DFT results

compound  space group  method  net magnetic moment μ [Bohr magnetons per atom]
La7Pt2Au2 intermetallic  Imm2, orthorhombic  DFT-r2SCAN  0.10
lanthanum yttrium aluminum germanide LaYAlGe  Amm2, orthorhombic  DFT-r2SCAN  0.15
cesium rubidium osmium fluoride CsRbOsF6  P312, trigonal  DFT-r2SCAN  0.22
strontium manganese iron oxide Sr6Mn3FeO14  Amm2, orthorhombic  r2SCAN+U  0.29
barium silver germanide Ba8AgGe2  C2/m, monoclinic  DFT-r2SCAN  0.14
ZrTi4Fe5 intermetallic  P4/mmm, tetragonal  DFT-r2SCAN  0.31
Fe2Pd6Al  Fmmm  DFT-r2SCAN  0.88
MgCdMnCl6  P42nm  r2SCAN+U  0.00
Ba12MgZn5 intermetallic  Immm, orthorhombic  DFT-r2SCAN  0.06
potassium vanadium oxide KV4O10  Cm, monoclinic  r2SCAN+U  0.00
Y3InAl intermetallic  Cmcm, orthorhombic  DFT-r2SCAN  0.01
AcPtSnO6  P-31c  DFT-r2SCAN  0.11